{"formula": "Cd2HgSSeTe", "sg": "C2, no. 5", "xc": "optB88-vdW", "remark": "doubtful: it includes the strain energy of another functional's geometry", "mixing energy relative to Cd3SSeTe and Hg3SSeTe in the Imm2 structure [meV/atom]": -5.716}
{"formula": "CdHg5S2Se2Te2", "sg": "C2, no. 5", "xc": "optB88-vdW", "remark": "doubtful: it includes the strain energy of another functional's geometry", "mixing energy relative to Cd3SSeTe and Hg3SSeTe in the Imm2 structure [meV/atom]": -6.684}